Task: estimate the DD-RSH-CAM result for ScGa4AlAs6 (P3m1) (on the lattice of ScGa4AlP6).
Answer: theoretical band gap 1.5 eV